GeSi2 (I41/amd), +1% uniaxial strain along [100]
functional: PET-OMat-S (machine-learned potential)
energy relative to the unstrained cell: 0.878 meV/atom
uniaxial stress, positive in tension: 1.349 GPa

ZnCdP4 (Pc), under +3% shear between [010] and [001]
functional: r2SCAN
energy relative to the unstrained cell: 2.300 meV/atom
shear stress: 1.145 GPa